Computed values

formula; symmetry; system; theory; remark; result
reaction Sc(MeCp)3* → Sc(MeCp)2* + (MeCp)* on Al/Sc-terminated Al3Sc(111) precovered with 3.4 C2H5 per nm²; -; in-plane cell area 2.03 nm²; optB88-vdW//rev-vdW-DF2; "the same calculation in rev-vdW-DF2 missed its lab check on clean surfaces' barriers; the barrier may be too high, as the path starts above the reactants' lowest state; only an estimate, as no saddle converged; the clean surface's value is doubtful"; E_TS(covered) − E_TS(clean), both relative to the gas phase 1.20 eV
Ge(111), with one F on each top Ge atom; -; "etch step Br2(g) → Br (on a further Ge) + Br (on a further Ge), with the surface's Ge-Ge and Ge-Ge parted, and Ge-F formed, and Ge-F parted (the first reaction of Br2 near the Ge-Ge back bond of (*Ge)GeF3; once the site has reacted with 2 F2), 1.25 nm² cell"; RPBE//r²SCAN+rVV10; "not checked against measurements; an adsorbed atom starts beneath the surface"; "binding energy of the reactant on the surface before reaction (negative if bound) 0.64 eV; energy of the product relative to the separated reactants 0.23 eV"
pristine α-Al2O3(0001); -; "surface Al atom (bonded to 3 O, and to Cl of the adsorbate; 0.4 Å above the adsorbate-free surface's top heavy atom; one of 3 alike) beside intact adsorbed GaCl3, surface coverage 0.73 nm⁻²"; r²SCAN ΔSCF on r²SCAN+rVV10 geometries; its lab check passed, but had no case like this; "Al 2p3/2 relative binding energy (substrate line set to zero) 0.42 eV; ΔBE_initial(Al 2p3/2) vs. substrate peak 0.15 eV; final-state relaxation term in BE(Al 2p3/2) − BE(substrate Al 2p3/2) 0.27 eV"
diffusion of molybdenum along the Σ3 (111)[1-10] symmetrical tilt grain boundary in body-centered cubic tungsten; -; -; PBEsol; the same calculation in r2SCAN missed its lab check; "relative energy of substitutional Mo, referenced to the most stable Mo state there 0.00 eV; energy of the Mo–vacancy pair on the W lattice sites above the Mo ground-state configuration there 1.31 eV; ΔE_int for Mo (interstitial or interstitialcy, relative to the most stable Mo state there) 0.94 eV"
V_O defect in the vicinity of the interface between Al2O3 and the In-terminated (001) surface of InAs; -; 1.1 Å into the amorphous Al2O3 from interface 2, the lower cation-terminated (001) face of InAs against Al2O3, at a site bonded to 2 Al + 1 In, Fermi level at the VBM of InAs, against O2 molecules; HISS; "one site in one model; not checked against measurements"; E_f (q = 0) 4.98 eV
rutile SnO2; P42/mnm; N on O's site next to Zn on Sn's site, charge -2, spin 1/2, about C2v symmetry, nucleus: Zn with 1 N at 2.06 Å and 5 O at 2.06 to 2.14 Å, part of the defect, 2.06 Å from the atom with the most spin; HSE06; -; "N↑ − N↓ in the atom's Voronoi cell 0.001 electrons; net s-electron spin within the atom's projector augmented-wave sphere -0.005 electrons; p-projected spin magnetization within the atom's PAW sphere -0.004 electrons; d contribution to the site's PAW-sphere spin magnetisation 0.006 electrons"
bare, unpassivated (-111) surface of the monoclinic polymorph of ZrO2; -; "N atom (bonded to 2 H and N, and to Zr of the surface; donating an H bond to O) of intact adsorbed N2H4, surface coverage 0.75 nm⁻²"; r²SCAN ΔSCF on r²SCAN+rVV10 geometries; not checked against measurements; "chemical shift ΔE_b of the nitrogen 1s binding energy relative to nitrogen bonded to 2 hydrogen atoms and to nitrogen in N2H4 vapour 0.31 eV; initial-state N 1s binding energy shift with respect to N bound to 2 H and another N in gaseous N2H4 2.33 eV; N 1s final-state shift vs. N with 2 H and one N as nearest neighbors in N2H4 vapor -2.02 eV"
reaction SiH3CH3* → CH3* + SiH3* on Si-terminated TaSi2(10-12) precovered with 7.9 CH3 per nm²; -; in-plane cell area 1.53 nm²; harmonic transition-state theory on RPBE//rev-vdW-DF2; "the surface itself rearranges; the layer rearranges into a lower form than its reference; an adsorbed state may be short-lived; the layer has a lower arrangement that the search missed; the barrier may be too high, as the path starts above the reactants' lowest state; counts from the reactant's rearranged layer; the top may be too high, as its layer is in a higher form than the reactant's; further bonds break past the saddle; the reactant is unbound in this method, so this means little"; "log10 of the forward rate constant in s⁻¹ at 200 °C -12.2; log10 of the forward rate constant in s⁻¹ at 300 °C -7.9; log10 of the forward rate constant in s⁻¹ at 400 °C -4.8"
amorphous InGaZnO_x (In/Ga/Zn molar ratio 2/1/1); -; "In atom (with a share of the trapped electrons; neighbours O at 2.18, 2.22, 2.24 and 2.34 Å; nearest metal In at 2.88 Å; 2.0 Å from the defect) at an O vacancy holding one H (charge -1; as H on metal; the missing O was bonded to 3 In and 1 Zn; nearest metals Zn at 1.7 Å, In at 1.9 Å, In at 2.0 Å, In at 2.4 Å and Ga at 3.7 Å)"; r²SCAN ΔSCF; "not checked against measurements; a learned potential made the glass; it may ionize in a larger cell; metals trap two of the electrons, and in HSE06 such forms are almost never as stable as charge +1; without the cell's charged background, about 0.2 eV higher per unit of positive charge"; XPS chemical shift ΔE_b of the In 3d level relative to its mean in the defect-free film -0.74 eV
monoclinic HfO2; -; Li interstitial next to Ca incorporated on the Hf sublattice (Li_i–Ca_Hf), charge 0, spin 1/2, about C1 symmetry, nucleus: Hf with 7 O at 2.07 to 2.17 Å, 2.07 Å from the atom with the most spin; DD-PBE0 on HSE06 geometries; this charge is never the stable one; N↑ − N↓ in the atom's Voronoi cell -0.018 electrons
clean Al(111) + 14.5 Cl/nm²; -; recoil ejection of Al2Cl6 from the surface, kick along the outward normal to the group Al2Cl6 as a whole, which has 1 Al-Cl bond to the surface and whose Al lies 1.21 Å below the highest atom, 0.83 nm² cell at 0 K, one trajectory after a recoil of 4.544 eV, the departing fragment being the kicked atoms with any ligands that hung on them, less any that have broken away; r²SCAN molecular dynamics; the fragment may still share charge with the slab where its flight was stopped; "local magnetic moment of the ejected fragment (atomic spheres) at 31.23 fs 0.00 μB; local magnetic moment of the ejected fragment (atomic spheres) at 62.4 fs 0.00 μB; local magnetic moment of the ejected fragment (atomic spheres) at 101.36 fs 0.00 μB; local magnetic moment of the ejected fragment (atomic spheres) at 140.32 fs 0.00 μB; local magnetic moment of the ejected fragment (atomic spheres) at 179.27 fs 0.00 μB; local magnetic moment of the ejected fragment (atomic spheres) at 222.13 fs 0.00 μB"
(101) surface of α-cristobalite SiO2 with a single-silanol density of 4.9 nm⁻²; -; "O atom (in C4H10GaO3; bonded to C and O) of the adsorbed product of the step O-GaEt2* + O3 → O-GaEt(CH2CH2-OOOH)* (earlier: GaEt3 binds at O-H and loses Et as C2H6), surface coverage 0.61 nm⁻²"; HSE06 ΔSCF on r²SCAN+rVV10 geometries; "its lab check passed, but had no case like this; the product may have lower forms; less sure, as electrons probably drifted into a level that the hole pulls down"; "O 1s core-level binding energy (CLBE, from the surface's pre-adsorption vacuum level, aligned to one measured peak) 538.97 eV; O 1s relative binding energy (substrate line set to zero) 1.02 eV"
beta-Si3N4; -; O incorporated on the N sublattice next to Al incorporated on the Si sublattice (ON–AlSi), N site with Si coordination number 3 and average bond distance 1.73 Å, supercell moment 0 μB for charge 0, 1 μB for charge -1; DD-r²SCAN; "one charge is never the lowest (negative U); such values missed their lab check"; "vertical photoionisation energy for electron release from charge state -1 4.64 eV; vertical transition energy for radiative hole capture, initial charge state -1 2.32 eV"
Mo(321) surface reaction Mo(cyclo[CCHCHCHCHCH])* → Mo* + cyclo[CCHCHCHCHCH]* in the presence of 7.2 C per nm²; -; in-plane cell area 1.11 nm²; optB88-vdW//rev-vdW-DF2; "the same calculation in rev-vdW-DF2 missed its lab check on clean surfaces' barriers; the surface itself rearranges; the layer rearranges into a higher form than its reference, and a lower one may exist; the barrier may be far too high, as the path may not begin at the reactant's lowest pose"; energy barrier for the surface reaction from the adsorbed initial state 1.62 eV
COH(a) → OH(a) + C(a) on the iridium (100) surface; -; -; rev-vdW-DF2; -; "breaking C-O bond distance at the TS 1.97 angstrom; ν_imag of the transition state (magnitude, slab frozen) 295 1/cm; net QTAIM charge on the adsorbate in the transition state -0.71 e; change in forward activation energy on including zero-point energy -0.04 eV"
bixbyite In2O3; -; Ca incorporated on the In sublattice (CaIn), In site with O coordination number 6 and average bond distance 2.18 Å, supercell moment 1 μB for charge 0, 0 μB for charge -1; HSE06; the same atoms are lower as another defect; "acceptor ionization energy (0/-) 0.62 eV; (0/-) acceptor level below the conduction band 1.99 eV"
MoSi2; I4/mmm; atomic site-swapping disorder, degree of long-range order 0.50 on a scale from 0 (random) to 1 (ordered), ferromagnetic initial guess; PBEsol; "run without spin, though such a defect may be magnetic; the lattice partly rebuilt itself on relaxing; a cell changed shape, which a film might not allow; relaxed without spin"; "N(E_F) 0.38 states/(eV atom); E − E_perfect per atom 0.438 eV per atom"
Ta4N5; I4/m; Bi incorporated on the Ta sublattice (BiTa); optB86b-vdW on r²SCAN geometries; not checked against measurements; defect formation energy of dissolved Bi, chemical potentials fixed by bulk Bi and bulk Ta 7.62 eV
gallium at the coincidence-lattice interface of molybdenum (110) with the nitrogen-terminated (111) face of TiN; -; areal solute density 1/0.98 nm⁻², commensurate 14:13 surface cells, θ = 0.8°, ε(TiN) = 0.2%, -2.7%; r2SCAN; "not checked against measurements; an idealized interface, with no sites tried inside the TiN; the fracture surfaces are metastable"; free-surface segregation energy of a substitutional solute in bulk molybdenum, segregated to the TiN fracture surface (negative if bound) -1.09 eV
Pca2₁ ZrO2 with 6.25% In on cation sites, compensated by vacancies on 1.56% of O sites; -; biaxially strained (+2%) (001) film, single Zr30In2O63 SQS, coherent polarization reversal through the tetragonal structure; HSE06 on r²SCAN+rVV10 geometries; "not checked against measurements; the path passes a structure below both polar states; the tetragonal structure is no minimum here, so the path may pass by others"; activation barrier for ferroelectric switching 30.8 meV per formula unit
amorphous InGaZnO_x (In/Ga/Zn molar ratio 5/1/6); -; Zn atom (bonded to 4 O at 1.93 to 2.01 Å), pristine, quenched model 7; r2SCAN; "such values missed their lab check; a learned potential made the glass"; "⁶⁷Zn quadrupolar coupling constant C_Q -10.3 MHz; quadrupolar asymmetry parameter η_Q 0.54"
Sr+Ti co-substituted rocksalt GaN (cation-site fractions: 4.17% Sr, 4.17% Ti); -; relaxed lattice parameters and positions (zero stress), one Ga44Sr2Ti2N48 SQS, no configurational averaging; r²SCAN+rVV10; -; "Q_Bader(Ga), mean 1.73 e; Q_Bader(Ti), mean 2.11 e; Q_Bader(Sr), mean 1.42 e; Q_Bader(N), mean -1.73 e"
yttrium-doped ZrO2, antipolar orthorhombic phase (Pbca), 12.5% of cation sites doped, 3.12% of oxygen sites vacant as compensation; -; polar-phase (111) in-plane lattice, ε_∥ = 0%, this phase in its lowest-energy epitaxial orientation, single quasirandom Zr28Y4O62 supercell; HSE06 on r²SCAN+rVV10 geometries; not checked against measurements; theoretical band-gap energy (counting any defect levels) 5.2 eV
elementary step Al(C2H5)I2* → Al(C2H5)I* + I* on the Al/Cu-terminated η2-CuAl(001) surface, with cell axes ordered b < c < a; -; -; RPBE//rev-vdW-DF2; -; "energy barrier for the surface reaction from the adsorbed initial state 0.35 eV; transition-state energy referenced to the vapour-phase reactant -0.94 eV"